First-principles data

At the r2SCAN+rVV10//rev-vdW-DF2 level, gaseous AlC12H27O3 in the saturated vapor over solid Al2(OtBu)6 (molecular crystal, space group P-1, 1 formula unit per primitive cell, hypothetical packing copied from the In analogue, an ordered model of a disordered crystal) (remark: the same calculation in rev-vdW-DF2 missed its lab check on differences between like compounds; melting and decomposition are ignored) shows a mole fraction at the temperature giving a vapor pressure of 1 Torr of 2.6e-10.
At the RPBE on rev-vdW-DF2 geometries level, one Pb atom on a free-standing trigonal-prismatic (1H) TaS2 monolayer lacking one S atom in the upper face and the S atom directly beneath it (remark: the same calculation in r2SCAN+rVV10 missed its lab check; a lower state that displaces an atom of the sheet isn't counted) shows a maximum binding energy over all sites, relative to the free atom (positive = bound) of 3.14 eV and a most favourable site energy, adatom on the perfect sheet taken as zero of -0.14 eV.
According to ωB97M-V//PBE0-D3(BJ), gaseous Ru(CO)4(CNMe) (CNMe: methyl isocyanide) has a spin multiplicity of the ground state of 1.
At the r2SCAN+rVV10 level, a full inhibitor layer of isopropanol (bound by iPrOH + OH* → C3H7O* + H2O) on amorphous HfO2 with 6.7 OH per 100 Å² of surface (5.0 molecules per nm² in a 1.19 nm² surface cell) (remark: one patch of a glass that a learned potential made; the full layer is unfavourable at 200 °C and 100 Pa) shows a mean surface-adsorbate O-Hf bond length of 2.15 Å, an average Bader partial charge of the largest surface-bound fragment of a molecule of -0.70 e and a dipole moment change per cell with respect to the uninhibited surface (positive end outward = positive) of 0.24 e Å.